Computed values

| formula | space group | case | method | mean binding energy E_b of the Na atoms [eV] | V_avg for 100% Na extraction [V] | volume change upon sodium uptake relative to the sodium-free structure [%] | energy of the fully Na-extracted structure relative to competing phases [meV atom⁻¹] | theoretical gravimetric energy density (Na-ion cathode) [Wh/kg] |
|---|---|---|---|---|---|---|---|---|
| NaCuF3 | P-1 | element: Na | DFT-r2SCAN | 5.04 | 5.04 | 28.0 | 6 | 941 |